Calculated properties

1. monoclinic Ac2YTl3Te6 (actinium yttrium thallium telluride) (#12): WC theoretical bandgap energy 1.05 eV
2. CsRbH2 (R3m): mBEEF CBM effective mass 0.52 m0
3. Mo2Mn3Si (R-3m): WC (remark: doubtful: it includes the strain energy of another functional's geometry) formation energy from the elements -0.27 eV per atom
4. K2RbTlI4 (P2/m): PBEsol (remark: doubtful) CBM effective mass 0.49 m0
5. MgCu2B2 (I4/mmm): PBEsol cell volume per atom 10.4 A^3/atom
6. trigonal Ag2BiGaO4 (silver bismuth gallium oxide) (#164): PBEsol formation energy from the elements -0.87 eV per atom
7. rhombohedral ordered PbZnS0.5Se1.5 (#160): HISS+SOC theoretical minimum direct band gap 1.653 eV, harmonic mean of the directional hole effective masses 0.486 m0
8. orthorhombic Y-Ru-Zn compound Y2Ru2Zn (#71), +2.4% shear strain between [010] and [100]: r2SCAN min. optical phonon freq. at Γ (imag. as negative) 104.6 cm-1